Compound & Space group & Theory & Calculated intrusion of empty surface bands into the bulk gap [eV] & Calculated band gap narrowing due to occupied surface states [eV] & Calculated part of the energy gap Eg taken up by surface states [eV] \\
\hline
delafossite CuScO2 & R-3m & a search for surface states (r2SCAN) & 0.00 & 0.09 & 0.09 \\
Zn4Te3Se & P-43m & a search for surface states (r2SCAN+rVV10) & 0.00 & 0.00 & 0.00 \\